Calculated properties

fcc Au, Be on a lattice site (Be_Au) by GGA-PBEsol (remark: it may have changed its form; this method missed its lab check) → change in formation energy at -2% biaxial strain in the (111) plane in the most favourable orientation -134 meV